- BaLaSi2 in Cmcm: r2SCAN meta-GGA volume 30 Å³/atom
- Ho2O2Se(0001) (P-3m1)/Si3N4(0001) (P63/m) junction: r2SCAN+rVV10 with HSE06 band edges (remark: 4f levels left out) valence offset (film less substrate) 0.00914 eV, conduction offset (film less substrate) -2.82 eV
- CuAlO2(10-10) (P63/mmc)/TlBr(100) (Pm-3m): r2SCAN+rVV10 work of separation 0.315 J/m², shortest distance across 2.81 Å, interface dipole 0.461 eV
- P-3m1 CaZn2P2(0001) on P-31m Li2ZrF6(10-10): r2SCAN+rVV10 with HSE06 band edges valence offset (film less substrate) 6.49 eV, conduction offset (film less substrate) -0.995 eV